Calculated properties

When Sr2CrN3 (space group P-1) is calculated with DFT-HSE06, the theoretical E_g (direct) is 2.01 eV and the theoretical electronic band gap E_g with SOC included is 1.95 eV.

We ran DFT-r2SCAN on La2RhZn3Ge4 (space group P-4m2) and found that its theoretical electronic band gap is 0.0 eV.

We ran r2SCAN+rVV10 on Sr3Au2Zn2Sb4 (space group P-3m1, no. 164) and found that its mean atoms-in-molecules (AIM) basin volume for Sr is 19.8 Å3, its mean atoms-in-molecules (AIM) basin volume for Au is 29.2 Å3, its mean atoms-in-molecules (AIM) basin volume for Zn is 19.0 Å3 and its mean atoms-in-molecules (AIM) basin volume for Sb is 36.6 Å3.

We ran DFT-r2SCAN on 119Sn Mössbauer spectroscopy of Y2Pd3AuSn4 (space group P-4m2, no. 115) and found that its mean IS (vs. CaSnO3 or SnO2) is 1.65 mm/s.